low-density a-InGaZnO$_4$ model with ρ = 4.75 g·cm⁻³, Ga atom (bonded to 4 O; 3.92 Å from the defect) at interstitial H (charge -1; as H on metal; nearest metals Zn at 1.7 Å, In at 2.2 Å, In at 2.2 Å, Ga at 2.9 Å and In at 3.3 Å) by HSE06 on r²SCAN geometries (remark: such values missed their lab check; a learned potential made the glass; usually not the lowest form at this charge; includes a lasting rearrangement of the glass) => quadrupole coupling C_Q of ⁷¹Ga 13.1 MHz
amorphous SiO$_2$ bearing 4.1 fluorine atoms per square nanometer, C atom (in C4H8O; bonded to 3 H and C) of reacted butanal (inserted into a surface Si-O bond), coverage 0.69 per nm² by PBEsol ΔSCF on r²SCAN+rVV10 geometries (remark: not checked against measurements; one small patch, and a learned potential made the glass; the surface is metastable, as it has a lower form; other products may be lower) => core-level C 1s binding-energy shift (relative to C bonded to 3 H and C in gaseous butanal) -0.31 eV